Simulation summary

Compound & Symmetry & Functional & DOS within ~0.4 eV of EF [states/eV per atom] \\
\hline
Al2IrMg4Pt & P-6m2 & OFR2 & 0.455 \\